PBEsol gives Ba2SrCaS4 (P2/m) a hole effective mass m_h* harmonically averaged over directions of 0.548 m0, an isotropic shear modulus μ (Hill approximation) of 30.04 GPa, a Young's modulus (Voigt–Reuss–Hill average) of 75.29 GPa, a highest phonon frequency at q = 0 for the cell used in the calculation of 247.2 cm⁻¹, a Hill-averaged Poisson ratio of 0.253 and a longitudinal sound velocity v_l (polycrystalline) of 4.805 km s⁻¹.

PBEsol predicts that the γ-copper monoiodide(110) surface (film 12.6 angstroms in thickness) has a VBM depth below vacuum of 4.63 eV. In experiments on CuI (F-43m), the ionisation energy is 6 eV (photoemission threshold).

WC gives La replacing Y (La_Y) in trigonal Y₃Ni₂AuIn₃ (P31m) (1 in every 9 substituted) (remark: doubtful: it includes the strain energy of another functional's geometry) a substitution energy E_sub of 0.29 eV.

LDA predicts that a neutral vacancy on the In sublattice (V_In) (site 5 of 6) in monoclinic ScIn₆GaN₈ (Pm) (supercell size: 32 atoms) has a total spin magnetic moment of the cell of 3 μB and a largest atomic spin magnetic moment of 0.788 μB.

r2SCAN predicts that Pb replacing Sn (Pb_Sn) (site 2 of 2) in rhombohedral MgGeSn₂O₆ (R3) (1 in every 8 substituted) has a substitution energy E_sub of 2.62 eV.

r2SCAN gives the (001) surface of orthorhombic HgS (mercury(II) sulfide) (Pmmn) (film 12.4 angstroms in thickness) (remark: doubtful: the cell's symmetry or starting geometry may have kept it from a lower structure) a surface energy of 0.38 J m-2.

PBEsol+SOC predicts that the trigonal Rb₂PuCl₆(101̄0) surface (P3̄m1) (film 12.5 angstroms in thickness) has a surface energy of 0.09 J m-2.

PBEsol gives the tetragonal TaPd₂Zn(110) surface (P4/mmm) (film 6.0 angstroms in thickness) a computed energy gap of 0.00 eV.

WC predicts that tetragonal Ti₂Pt₁₂ZnGa (I4/mmm) (remark: doubtful: it includes the strain energy of another functional's geometry) has a formation enthalpy of -0.69 eV per atom.

r2SCAN predicts that a neutral vacancy on the O sublattice (V_O) (5-fold site) in monoclinic CaH₂O₂ (P2₁/c) (40-site supercell, all Δμ = 0 relative to the elemental phases) has a formation energy of 4.20 eV.

PET-OMat-S (machine-learned potential) predicts that Pt substituting for Sn in Ag2ZnSnS4 (I-42m) (1 in 4) has a substitution energy E_sub of 2.10 eV.

rVV10 gives a 2D form of rhombohedral SbSeCl (R3̄m) (2-layer) an effective mass of electrons of 0.18 m0.

optB88-vdW gives ZrNb3CN3 (P3m1) a DOS within ~0.4 eV of E_F of 0.385 states/eV per atom.

HISS gives the (010) surface of monoclinic SrTeO₄ (strontium tellurate) (P2/c) (film 6.0 angstroms in thickness) a computed energy gap of 4.86 eV.

SevenNet-0 (machine-learned potential) predicts that tetragonal Hf₃Fe₂Cu (P4/mmm) has a formation enthalpy of -0.30 eV per atom.

PBEsol predicts that tetragonal VCrPd₁₄ (P4/mmm) (remark: doubtful) has a DOS within ~0.4 eV of E_F of 1.223 states/eV per atom, a spin polarization near the Fermi level of 8.71 % and a largest atomic spin magnetic moment of 2.602 μB.